{"formula": "Ga4 In2 P1 Sb5", "sg": "Pm", "case": "Hg atom occupying an In lattice site (next to 4 Sb), sublattice concentration 1/4", "xc": "DFT (r2SCAN)", "density of states within about 0.4 eV of the Fermi level [states/eV per atom]": 0.141}
{"formula": "Al1 Ga3 N4", "sg": "Pm", "case": "C atom occupying a N lattice site (site 1 of 4), 12.5% C doping", "xc": "hybrid DFT (HSE06)", "calculated widest gap near the Fermi level [eV]": 2.416, "calculated gap between filled and empty levels [eV]": 0.000, "net spin moment of the cell [μB]": 0.997, "largest spin moment on one atom [μB]": 0.312, "observed": "Al0.25Ga0.75N (alloy, amorphous): optical gap 4.1 eV (film, from transmission cutoff near 300 nm, UV-visible transmission)"}
{"formula": "S1 Se1 W1", "sg": "R3m", "case": "neutral vacant S site, 36-atom simulation cell", "xc": "PBE+D3(BJ)", "mean outward shift of the defect site's first shell of neighbours [Å]": -0.031, "largest shift of a host atom [Å]": 0.096}
{"formula": "Al5 Cu2 Ni2 Pt1", "sg": "P3m1", "case": "neutral Al-on-Cu antisite defect (next to 7 Al, 3 Cu and 1 Pt), 30-atom simulation cell", "xc": "DFT-LDA", "mean outward shift of the defect site's first shell of neighbours [Å]": 0.061, "largest shift of a host atom [Å]": 0.189}
{"formula": "TaMoIr2Si2", "sg": "Pmc21", "xc": "DFT (PBEsol)", "energy of formation [eV per atom]": -0.7}
{"formula": "BaS", "sg": "P63/mmc", "case": "(11-20) surface, 8.7 Å film", "xc": "DFT (PBEsol)", "surface energy [J/m²]": 0.6}
{"formula": "Ca1 Cd1 Pb1", "sg": "P-62m", "xc": "PET-OMAD-S (machine-learned potential)", "volume [Å³ per atom]": 27}
{"formula": "Cd1 N2 Rb1 Y1", "sg": "P222", "xc": "MACE-MPA-0 (machine-learned potential)", "volume [Å³ per atom]": 25}
{"formula": "As1 Cs2 P1 Zr1", "sg": "Immm", "case": "(100) slab, 10.4-Å-thick slab", "xc": "DFT-LDA", "work function [eV]": 3.1}
{"formula": "Pt3CuAl8", "sg": "Cmmm", "case": "Pb substituting for Al (next to 4 Pt), 1 in 16", "xc": "DFT (PBE)", "density of states within about 0.4 eV of the Fermi level [states/eV per atom]": 0.370}
{"formula": "Nb5Te4", "sg": "I4/m", "case": "neutral Nb interstitial, 27-atom cell", "xc": "DFT (PBE)", "density of states within about 0.4 eV of the Fermi level [states/eV per atom]": 0.652}
{"formula": "Cd5 S4 Se1", "sg": "Imm2", "xc": "PET-MAD-S 1.6 (machine-learned potential)", "energy of formation [eV per atom]": -0.8}
{"formula": "Bi1 In2", "sg": "P-6m2", "case": "(11-20) slab, 10.9-Å-thick slab", "xc": "DFT (PBEsol)", "surface energy [J/m²]": 0.4}
{"formula": "BaS2 (barium disulfide)", "sg": "Cmcm", "case": "(001) slab, 15.0-Å-thick slab", "xc": "RPBE", "electron affinity [eV]": 2.8}
{"formula": "scheelite-type hafnium germanate", "case": "neutral vacant Ge site, 24-atom simulation cell", "xc": "HSE06@PBE", "calculated widest gap near the Fermi level [eV]": 3.436, "calculated gap between filled and empty levels [eV]": 2.025, "net spin moment of the cell [μB]": 4, "largest spin moment on one atom [μB]": 0.430}
{"formula": "Cd1 Mg1 S2", "sg": "P3m1", "case": "(11-20) slab, 10.2-Å-thick slab", "xc": "DFT (r2SCAN)", "surface energy [J/m²]": 0.5}
{"formula": "Mo2 W1", "sg": "Cmcm", "case": "(001) slab, 8.9-Å-thick slab", "xc": "DFT-LDA", "work function [eV]": 4.6}
{"formula": "C2 Ta1 Zr1", "sg": "R-3m", "case": "(11-20) slab, 6.4-Å-thick slab", "xc": "DFT (PBEsol)", "surface energy [J/m²]": 3.5}
{"formula": "Ge1 Si7", "sg": "R3", "case": "neutral Si-on-Ge antisite defect, 32-atom simulation cell", "xc": "MS2", "density of states within about 0.4 eV of the Fermi level [states/eV per atom]": 0.066}
{"formula": "rock-salt silicon carbide", "case": "Al atom occupying a Si lattice site, 6.25% Al doping", "xc": "DFT (PBE)", "remark": "doubtful", "density of states within about 0.4 eV of the Fermi level [states/eV per atom]": 0.164}
{"formula": "Mn3Ir", "sg": "P63/mmc", "case": "(0001) surface, 8.1 Å film", "xc": "DFT (PBE)", "remark": "doubtful", "density of states within about 0.2 eV of the Fermi level [states/eV per atom]": 1.221}
{"formula": "Hf1 O8 Zr3", "sg": "Amm2", "case": "neutral vacant Zr site (site 2 of 2), 24-atom simulation cell", "xc": "DFT-LDA", "remark": "doubtful: the moment doesn't fit the electron count, so bands are partly filled on this k-mesh", "calculated widest gap near the Fermi level [eV]": 3.378, "calculated gap between filled and empty levels [eV]": 0.000}
{"formula": "Cu2O", "sg": "Pn-3m", "xc": "DFT (r2SCAN)", "remark": "doubtful", "energy of formation [eV per atom]": -0.5, "observed": "formation enthalpy -168.6 kJ/mol (cuprite, 298 K)"}
{"formula": "Zr2CN", "sg": "P4/mmm", "case": "neutral N interstitial, 32-atom cell", "xc": "r2SCAN+SOC", "density of states within about 0.4 eV of the Fermi level [states/eV per atom]": 0.230}